tetragonal Al2 Cu1 Ti1 in No. 123 by SevenNet-0 (machine-learned potential) -> shear modulus (Hill average) 39.39 GPa, Young's modulus (Hill average) 106.6 GPa, elastic constant C11 157.9 GPa, elastic constant C12 97.19 GPa, elastic constant C13 101.8 GPa, elastic constant C33 171.4 GPa